compound	symmetry	case	functional	remark	result	measured
Fe14CoGe	Cmmm	(111) surface, ending in Fe7Ge over Fe7Co and, on the other side, ending in Fe7Co over Fe7Ge	DFT-r2SCAN	-	average surface formation energy 2.38 J/m^2; mean tensile surface stress averaged over in-plane directions 2.0 N/m	-
(0 0 1)-oriented Mo2LiSbO8 surface	C2/c, No. 15	outermost layer a half-occupied layer of LiO2, subsurface O	DFT-r2SCAN	-	mean in-plane tensile surface stress 0.0 N/m	-
monoclinic hafnium dioxide	P2_1/c, No. 14	Sn–N complex (Sn_Hf–N_O)	DFT-r2SCAN	some electrons of N_O–Sn_Hf(-3) may be the host's own	(3−/−) defect level above the top of the valence band 4.28 eV	-
SrRuB	P4/nmm	-	r2SCAN+rVV10	-	relaxation strain of the exfoliated layer 0.6 %; bulk interlayer spacing 8.70 Å; nearest atom-pair distance across the interlayer gap 4.75 Å	-
wurtzite gallium(III) nitride	P6_3mc, No. 186	Sn–P complex (Sn_Ga–P_N)	DFT-HSE06	-	complex binding energy (positive = bound) for P_N[0] + Sn_Ga[+] -> (P_N-Sn_Ga)[+] -0.12 eV	-
rutile stannic oxide	-	vacancy–vacancy complex (Va_O–Va_O)	DFT-r2SCAN	v_O–v_O(+4) may not be converged	(2+/4+) defect level above the top of the valence band 0.19 eV	-
CuLiO	I4/mmm, No. 139	Mg dopant on a Cu site	r2SCAN with HSE06 band edges	-	FWHM at 300 K of the luminescence from hole capture by a centre of charge 0 0.29 eV	-
AlGaF6	R-3, No. 148	O dopant on a F site, in the growth that favours it most	r2SCAN with HSE06 band edges	-	formation energy at the VBM for charge state +1 0.03 eV; formation energy at the VBM for charge state 0 1.98 eV; formation energy at the VBM for charge state -1 6.97 eV	-
(1 1 0)-oriented magnesium heptaboride surface	Imma, No. 74	outermost layer a half-occupied layer of B, subsurface B, from the bulk band edges	DFT-r2SCAN	-	CBM depth below vacuum 3.42 eV	-
GaZn2AgO4	I-42m, No. 121	Sr dopant on an Ag site, in equilibrium with the phases into which the crystal would decompose	r2SCAN with HSE06 band edges	further charges may be stable	formation energy at the VBM for charge state +1 -0.63 eV; formation energy at the VBM for charge state 0 0.99 eV	-
HZO	Pc, No. 7	La–F complex (La_Hf–F_O), an ordered alloy	DFT-HSE06	the host may rearrange around F_O–La_Hf(+2); shallow levels aren't counted	highest stable charge state 2 e	-
Sn4TiO10	P-1, No. 2	neutral vacant Ti site, Ti-rich	DFT-r2SCAN	-	formation energy 16.23 eV	-
Hf3Ba2O8	C2/m, No. 12	antisite Hf on the Ba sublattice	DD-RSH-CAM	-	(+/2+) defect level above the top of the valence band 5.84 eV; (+/2+) defect level below the bottom of the conduction band 1.42 eV; (0/+) defect level above the top of the valence band 6.06 eV; (0/+) defect level below the bottom of the conduction band 1.20 eV	-
BeZn4S5	I-4m2, No. 119	vacant Be site	r2SCAN with HSE06 band edges	-	(2−/−) defect level above the top of the valence band 1.21 eV; (2−/−) defect level below the bottom of the conduction band 2.54 eV	-
silver copper sulfide	Pnma, No. 62	Co dopant on a Cu site, in the growth that favours it most	r2SCAN with HSE06 band edges	-	E_form (E_F at midgap) 1.18 eV	-
Zn2HgTe3	Cc, No. 9	antisite Te on the Zn sublattice, site 4a at 0.0 0.42 0.0, in the growth that favours it most	r2SCAN+rVV10 with HSE06 band edges	-	formation energy at the VBM for charge state +2 1.23 eV; formation energy at the VBM for charge state +1 1.37 eV; formation energy at the VBM for charge state 0 1.86 eV; formation energy at the VBM for charge state -1 3.08 eV; formation energy at the VBM for charge state -2 3.99 eV	-
(0 0 1)-oriented Ag2SrGeSi surface	I4mm, No. 107	outermost layer a half-occupied layer of Ge, subsurface Sr and, on the other side, outermost layer a half-occupied layer of Ge, subsurface 2 Ag	DFT-r2SCAN	-	average surface formation energy 1.12 J/m^2; mean tensile surface stress averaged over in-plane directions 0.0 N/m	-
rock salt scandium phosphide	Fm-3m, No. 225	-	DFT-r2SCAN	-	closest Sc–P contact distance 2.66 Å	-
(0 1 0)-oriented AlZn3Sr3 surface	C2/m, No. 12	outermost layer AlZn3Sr3, subsurface AlZn3Sr3	DFT-r2SCAN	-	surface energy γ 0.68 J/m^2	-
Cu4LaGeP2	P4/nmm, No. 129	neutral vacant Cu site, Cu-rich	DFT-r2SCAN	-	ΔE_f without atomic relaxation 0.29 eV; variation of the total magnetic moment 0.0 μ_B	-
CdMg3Te4	P-43m, No. 215	Nd dopant on a Cd site	r2SCAN+rVV10 with HSE06 band edges	further charges may be stable	FWHM at 300 K of the luminescence from hole capture by a centre of charge 0 0.25 eV	-
copper zinc silicon selenide	Pmn2_1, No. 31	-	DFT-r2SCAN	-	computed bandgap energy 0.92 eV	band gap 2.15 eV (wurtz-stannite, indirect, E perpendicular to c, extrapolated to 0 K)
Ca3Ge4	P6_3/m, No. 176	Sb dopant on a Ge site, site 12i at 0.09 0.35 0.1	DFT-HSE06	-	(0/+) defect level above the top of the valence band 0.68 eV; (0/+) defect level below the bottom of the conduction band 0.01 eV	-
rhombohedral BaTiO3	R3m	Cu on Ba's site	r2SCAN with HSE06 band edges	-	(0/+) defect level above the top of the valence band 1.55 eV; (0/+) defect level below the bottom of the conduction band 2.41 eV; (−/0) defect level above the top of the valence band 2.63 eV; (−/0) defect level below the bottom of the conduction band 1.33 eV	-